| compound | symmetry | functional | remark | V/N [Å³/atom] |
|---|---|---|---|---|
| Ir₂WNbO₈ | Pm | MACE-MPA-0 (machine-learned potential) | doubtful: it relaxed to a cell whose proportions differ from the given one's by over 8% | 11.7 |